Computed values

surface reaction SiClOC(CH₃)(CHC(CH₃)(O))(ads) → acac(ads) + SiCl(ads) on CoSi₂(111) with Si termination, acac: acetylacetonate
functional: harmonic transition-state theory on optB88-vdW//rev-vdW-DF2
remark: the same calculation in rev-vdW-DF2 missed its lab check on barriers
log10 of the rate constant of the forward reaction in s⁻¹ at 200 °C: 2.6
log10 of the rate constant of the forward reaction in s⁻¹ at 300 °C: 4.4
log10 of the rate constant of the forward reaction in s⁻¹ at 400 °C: 5.8
log10 of the site-normalized backward rate constant in s⁻¹ at unit coverages, 300 °C: 6.7

AlHI(a) → AlI(a) + H(a) on the Cu(111) facet
functional: harmonic transition-state theory on rev-vdW-DF2
remark: this method missed its lab check on barriers; an adsorbate has partly split
log10 of the rate constant of the forward reaction in s⁻¹ at 200 °C: 10.0
log10 of the rate constant of the forward reaction in s⁻¹ at 300 °C: 10.4
log10 of the rate constant of the forward reaction in s⁻¹ at 400 °C: 10.8

reaction Co(iPr-amd)2* + O* → Co(iPr-amd)* + CH3CH(CH3)NC(CH3)(O)NCH(CH3)CH3* on Co(0001), iPr-amd: N,N'-diisopropylacetamidinate
functional: harmonic transition-state theory on r2SCAN+rVV10//rev-vdW-DF2
remark: the same calculation in rev-vdW-DF2 missed its lab check on barriers; its magnetic state may differ from rev-vdW-DF2's; the barrier may be far too high, as the path may not begin at the reactant's lowest pose; only an estimate, as no saddle converged
log10 of the forward reaction rate per site in s⁻¹ at unit coverages and 200 °C: -19.2
log10 of the forward reaction rate per site in s⁻¹ at unit coverages and 300 °C: -13.9
log10 of the forward reaction rate per site in s⁻¹ at unit coverages and 400 °C: -10.3
log10 of the site-normalized backward rate constant in s⁻¹ at unit coverages, 300 °C: -10.6

reaction Rh(hfac)* → Rh* + hfac* on Rh(211), hfac: hexafluoroacetylacetonate
functional: harmonic transition-state theory on optB88-vdW//rev-vdW-DF2
remark: the same calculation in rev-vdW-DF2 missed its lab check on barriers; the barrier may be too low, as DFT didn't follow the whole path; the saddle is mainly another motion than the bond's breaking
log10 of the rate constant of the forward reaction in s⁻¹ at 200 °C: 5.9
log10 of the rate constant of the forward reaction in s⁻¹ at 300 °C: 7.2
log10 of the rate constant of the forward reaction in s⁻¹ at 400 °C: 8.1
log10 of the site-normalized backward rate constant in s⁻¹ at unit coverages, 300 °C: 7.9